Relaxed structures from a DFT study of the aqueous cleavage of the Si-B bond of SiF3-BH3⁻ (a cluster model of boron-doped silicon) by F⁻; 3 further explicit waters

They can include metastable forms and fragments. Learned potentials proposed many of the starting structures.

The reactants' complex (1 B, 4 F, 9 H, 3 O and 1 Si atoms, charge -2, singlet), relaxed in B3LYP-D4 in a continuum of water:
18
pbc="F F F"
F 1.318 -0.781 0.626
Si -0.046 -1.583 0.197
F -0.254 -1.003 -1.323
F -1.169 -0.699 1
B -0.074 -3.516 0.442
F 0.069 3.192 -0.414
O 0.466 1.62 -2.454
O -2.083 2.069 0.531
O 1.768 2.074 1.213
H -1.17 -3.919 0.056
H 0.842 -3.985 -0.229
H 0.088 -3.734 1.642
H 0.229 0.74 -2.122
H 0.312 2.229 -1.679
H -1.262 2.505 0.17
H -1.812 1.154 0.708
H 1.654 1.125 1.046
H 1.124 2.513 0.591

The products' complex (1 B, 4 F, 9 H, 3 O and 1 Si atoms, charge -2, singlet), relaxed in B3LYP-D4 in a continuum of water:
18
pbc="F F F"
F 2.611 -2.263 2.031
Si 1.558 -1.905 0.823
F 0.12 -2.696 0.834
F 0.856 -0.722 1.86
B -1.76 0.853 -1.718
F 2.224 -3.15 -0.107
O -1.515 0.693 1.666
O 1.004 1.791 -0.198
O 1.926 -0.795 -0.335
H -2.431 1.334 -0.792
H -1.244 -0.213 -1.362
H -0.876 1.666 -2.041
H -1.725 0.791 0.716
H -0.689 0.171 1.684
H 1.61 0.129 -0.187
H 0.257 1.706 -0.832
H -2.494 0.667 -2.697
H 0.568 1.943 0.655

An intermediate (1 B, 4 F, 9 H, 3 O and 1 Si atoms, charge -2, singlet), relaxed in B3LYP-D4 in a continuum of water:
18
pbc="F F F"
F 0.823 0.109 1.479
Si 0.581 1.378 0.226
F 1.568 2.345 1.169
F 0.76 2.583 -1.067
B -1.414 1.477 0.315
F 2.237 -1.964 -0.702
O 0.005 -2.392 0.981
O -1.948 -1.568 -0.866
O 1.523 0.327 -0.793
H -1.743 2.652 0.531
H -1.869 1.169 -0.8
H -1.902 0.742 1.18
H 0.225 -1.476 1.271
H 0.751 -2.598 0.389
H -1.94 -0.603 -0.707
H -1.287 -1.913 -0.222
H 1.7 0.716 -1.663
H 1.932 -0.984 -0.72

An intermediate (1 B, 4 F, 9 H, 3 O and 1 Si atoms, charge -2, singlet), relaxed in B3LYP-D4 in a continuum of water:
18
pbc="F F F"
F -1.428 2.473 0.94
Si -0.247 1.499 0.249
F 1.15 0.728 -0.319
F -0.498 2.182 -1.237
B 1.104 2.395 1.744
F -0.411 -2.21 -0.375
O -2.13 -4.076 -0.847
O 1.213 -1.381 -2.231
O -1.154 0.131 0.413
H 0.677 3.178 2.565
H 2.277 2.088 1.776
H 0.875 2.877 0.613
H -1.451 -3.363 -0.67
H 0.588 -1.775 -1.563
H -1.621 -4.818 -1.205
H 1.402 -0.514 -1.833
H 0.448 1.333 1.878
H -0.794 -0.748 0.101

A reactant or product on its own (1 B, 3 F, 3 H and 1 Si atoms, charge -1, singlet), relaxed in B3LYP-D4 in a continuum of water:
8
pbc="F F F"
B -0.414 -0.842 -0.609
Si 0.307 0.628 0.454
F 0.522 0.365 2.055
F 1.786 1.196 0.044
F -0.547 2.022 0.493
H 0.367 -1.788 -0.513
H -0.5 -0.452 -1.773
H -1.52 -1.128 -0.151
